According to DFT-r2SCAN, substitutional F on the O site in amorphous Ga-Zn-O (Ga:Zn = 1:1) (at the position of a host O atom formerly bound to Ga (1.85 Å), Ga (1.86 Å) and Ga (1.87 Å)) (remark: a learned potential made the glass; not checked against measurements; one site in one model) has a reaction energy for filling the oxygen vacancy with ½F₂ (charge state 0 → +1, Fermi level at the CBM, negative if favorable) of -4.05 eV and a reaction energy for filling the oxygen vacancy with ½F₂ (charge state +2 → +1, Fermi level at the CBM, negative if favorable) of -5.33 eV.

At the HISS level, the F_O defect in melt-quenched amorphous InGaZnO₄ (quench rate: 270 K/ps) (O site, d(O–Zn) = 1.87, 1.98 Å and d(O–In) = 2.08, 2.22 Å in the pristine structure) (remark: a learned potential made the glass; not checked against measurements; one site in one model) shows a reaction energy for filling the oxygen vacancy with ½F₂ (charge state 0 → +1, Fermi level at the CBM, negative if favorable) of -5.05 eV and a reaction energy for filling the oxygen vacancy with ½F₂ (charge state +2 → +1, Fermi level at the CBM, negative if favorable) of -6.53 eV.

At the HISS level, substitutional N on the O site in amorphous Ga-Zn-O (Ga:Zn = 2:1) (O site originally coordinated by two Ga at 1.83 and 1.84 Å and one Zn at 2.02 Å) (remark: a learned potential made the glass; not checked against measurements, and a related check on crystals missed; one site in one model) shows a reaction energy for filling the oxygen vacancy with ½N₂ (charge state 0 → -1, Fermi level at the CBM, negative if favorable) of -0.58 eV and a reaction energy for filling the oxygen vacancy with ½N₂ (charge state +2 → -1, Fermi level at the CBM, negative if favorable) of -2.75 eV.